Simulation summary

AgInW<sub>2</sub>O<sub>8</sub> (silver indium tungsten oxide) [#3] was studied in HSE06, where its computed VBM–CBM gap equals 2.54 eV. Experimentally, AgInW2O8 (phase not stated) has a band gap of 3.12 eV.

ordered MnSe<sub>0.5</sub>Te<sub>0.5</sub> [#187] was studied in GGA-PBEsol (remark: not the ground state), where its magnetization M equals 1.92 μ_B/atom.